{"formula": "trigonal Al1 Ga1 In1 N3 (11-20) surface", "sg": "P3m1", "case": "4.9 Å thick layer", "xc": "PBE+D3", "valence band maximum below the vacuum level [eV]": 5.11}
{"formula": "monoclinic Al2 Ga2 Ge1 O8 (001) surface", "sg": "C2/m", "case": "7.6 Å thick layer", "xc": "DFT-PBEsol", "valence band maximum below the vacuum level [eV]": 6.76}
{"formula": "Mo1 S1 Te1", "case": "neutral Te-on-S antisite (TeS) in a sheet, periodic cell with 36 atoms", "xc": "DFT-PBE", "remark": "doubtful", "valence band maximum below the vacuum level [eV]": 4.51}
{"formula": "rhombohedral Br1 I1 Pb1", "sg": "R3m", "case": "free-standing 2D crystal, thickness of 2 layers", "xc": "vdW-DF-cx", "remark": "doubtful", "valence band maximum below the vacuum level [eV]": 6.18}
{"formula": "SnSSe", "case": "sheet", "xc": "DFT-PBE", "remark": "doubtful", "valence band maximum below the vacuum level [eV]": 5.96}
{"formula": "moganite (silica)", "sg": "C2/c", "case": "(001)-oriented surface, 10.3 Å thick layer", "observed": "SiO2 (amorphous): ionisation energy = 9.4 eV", "xc": "DFT (LDA)", "valence band maximum below the vacuum level [eV]": 7.25}
{"formula": "wurtzite zinc telluride (11-20) surface", "case": "8.6 Å thick layer", "observed": "ZnTe (cubic): ionisation energy = 5.76 eV (298 K, photoelectric threshold)", "xc": "DFT-PBEsol", "valence band maximum below the vacuum level [eV]": 5.36}
{"formula": "trigonal Al1 As3 Ga2 (11-20) surface", "sg": "P3m1", "case": "4.1 Å thick layer", "xc": "DFT-PBEsol", "valence band maximum below the vacuum level [eV]": 5.40}
{"formula": "rhombohedral Bi1 Sb1 Te3", "sg": "R3m", "case": "free-standing 2D crystal, 1 monolayer", "xc": "PBE+D3(BJ)", "valence band maximum below the vacuum level [eV]": 5.10}
{"formula": "monoclinic ordered In0.75Ga0.25N (010) surface", "sg": "Cm", "case": "5.2 Å thick layer", "xc": "PBEsol+D3(BJ)", "valence band maximum below the vacuum level [eV]": 5.17}
{"formula": "rhombohedral Al4 As1 P2 Sb1 (11-20) surface", "sg": "R3m", "case": "6.1 Å thick layer", "xc": "r2SCAN+D3(BJ)", "valence band maximum below the vacuum level [eV]": 5.33}
{"formula": "rhombohedral As1 Cl1 In1 Li1 (11-20) surface", "sg": "R3m", "case": "6.3 Å thick layer", "xc": "SCAN", "valence band maximum below the vacuum level [eV]": 5.25}
{"formula": "rhombohedral As1 Sb1 Se2 Te1", "sg": "R3m", "case": "free-standing 2D crystal, thickness of 3 layers", "xc": "PBE+D3", "remark": "doubtful", "valence band maximum below the vacuum level [eV]": 5.23}
{"formula": "rhombohedral ordered Mg0.2Zn0.8Te (11-20) surface", "sg": "R3m", "case": "4.3 Å thick layer", "xc": "DFT-PBEsol", "valence band maximum below the vacuum level [eV]": 5.43}
{"formula": "trigonal C2 Ge1 Pb3 (11-20) surface", "sg": "P3m1", "case": "7.8 Å thick layer", "xc": "DFT-PBEsol", "valence band maximum below the vacuum level [eV]": 4.26}
{"formula": "CdSb-type zinc monoarsenide (010) surface", "case": "7.3 Å thick layer", "xc": "DFT-PBE", "valence band maximum below the vacuum level [eV]": 4.88}
{"formula": "tetragonal ordered Mg0.5Cd0.5Se (110) surface", "sg": "I-42d", "case": "4.2 Å thick layer", "xc": "DFT-PBEsol", "valence band maximum below the vacuum level [eV]": 6.09}
{"formula": "rock salt lithium fluoride (110) surface", "case": "7.2 Å thick layer", "observed": "LiF (Fm-3m): ionisation energy = 12 eV (approximate value, top of F 2p valence band)", "xc": "PBE+D3(BJ)", "valence band maximum below the vacuum level [eV]": 7.10}
{"formula": "tungsten diselenide", "case": "free-standing 2D crystal", "xc": "r2SCAN+D3(BJ)-ATM", "valence band maximum below the vacuum level [eV]": 5.31}
{"formula": "rhombohedral Cl2 Hf1 N2 Zr1", "sg": "R3m", "case": "free-standing 2D crystal, thickness of 2 layers", "xc": "PBE+D3(BJ)", "valence band maximum below the vacuum level [eV]": 6.56}
{"formula": "tetragonal Br1 Cs1 F1 (110) surface", "sg": "I4/mmm", "case": "6.1 Å thick layer", "xc": "DFT-PBEsol", "valence band maximum below the vacuum level [eV]": 5.59}
{"formula": "monoclinic ordered Al0.5Ga0.5As (010) surface", "sg": "Cm", "case": "4.0 Å thick layer", "xc": "DFT-r2SCAN", "valence band maximum below the vacuum level [eV]": 5.88}
{"formula": "monoclinic Cd3 S2 Se2 Zn1 (010) surface", "sg": "Cm", "case": "8.4 Å thick layer", "xc": "DFT-PBE", "valence band maximum below the vacuum level [eV]": 5.84}
{"formula": "fluorite-type strontium fluoride (311) surface", "case": "10.4 Å thick layer", "observed": "SrF2 (Fm-3m): ionisation energy = 10.96 eV (printed as work function, counted from valence band top)", "xc": "DFT-PBEsol", "valence band maximum below the vacuum level [eV]": 6.93}